Calculations on MnP-type palladium monosilicide in Pnma with r²SCAN yield a density of states at the Fermi energy of 0.25 per eV per atom.